Q: What does HSE06 give for tetragonal B2PSb (space group No. 115) (on the lattice of B2PAs)?
A: The calculated band-gap energy is 1.0 eV.